carbon (C) in C2/m, No. 12, -0.5% uniaxial strain along [100] by mBJ → electron band mass 0.45 mₑ [expt.: unstrained C (diamond, Fd-3m): electron mass 0.386 m_e (single crystal, conductivity, time-resolved cyclotron resonance)]
CoTi in Pm-3m, No. 221, +2% biaxial strain in the (110) plane, other dimensions held by PBEsol → electronic DOS in a window of about ±0.2 eV centered on the Fermi energy 1.117 states/eV per atom, average Fermi velocity 3.140 10⁵ m/s, spin polarization near the Fermi level 16.85 %, highest spin magnetic moment among all atomic sites 0.833 μ_B, strain energy E_s 12.67 meV atom⁻¹, average of the two in-plane principal stresses (tension taken as positive) 7.531 GPa
W2LaSiGeC in P4mm, No. 99 by PBEsol (remark: without LO-TO splitting) → top zone-centre optical mode 604 cm-1
IFCl2 in P-1, No. 2 by vdW-DF-C09 (remark: without LO-TO splitting) → top zone-centre optical mode 484 cm-1
Ni2Cu in P-3m1, +1.5% biaxial strain in the (0001) plane by LDA (VWN) → net magnetization 0.3 μB/atom
NbLa3O7 in Cmcm, No. 63, +2.4% uniaxial strain along [010], other dimensions held by HSE06 → calculated direct gap E_g,dir 4.647 eV, strain energy E_s 4.165 meV atom⁻¹, uniaxial stress (tension positive) 4.013 GPa
HfLa2SrO6 in R-3, No. 148 by HSE06 → C33 152.2 GPa, C44 46.12 GPa, ν_VRH 0.266, longitudinal wave speed c_L in a polycrystal 5.088 km s⁻¹, transverse sound velocity v_t of the polycrystalline aggregate 2.873 km s⁻¹, elastic Debye temperature θ_D 378.9 K
OsRbCsO4 in I-4, No. 82 by HSE06 → calculated bandgap 2.5 eV
Hf3Pd4Si4 in Immm by HSE12s → cell volume per atom 16 Å³/atom
Nb6WTa5 in Immm, No. 71 by PBEsol → K_0 203 GPa
Zn2STe in R3m, No. 160 by HSE06 → calculated direct gap E_g,dir 1.300 eV
CuAgK2Te2 in P-6m2, No. 187 by PBEsol → K_0 30 GPa
TaVGe in Imma, -1.6% uniaxial strain along [100] by r2SCAN → calculated bandgap 0.0 eV
Hg2Cd2MgTe5 in I-4m2, No. 119, +1% uniaxial strain along [001] by r2SCANh → calculated direct gap E_g,dir 1.048 eV
VNi2AgS4 in P-42m, No. 111 by MACE-MPA-0 (machine-learned potential) → G_H 11.73 GPa, E_VRH 30.94 GPa, C11 66.90 GPa, C12 16.19 GPa, C13 14.79 GPa, C33 39.12 GPa
AsNi2GaO6 in R3, No. 146 by PBEsol → G_H 84.75 GPa, E_VRH 223.1 GPa, C11 343.2 GPa, C12 161.7 GPa, C13 132.7 GPa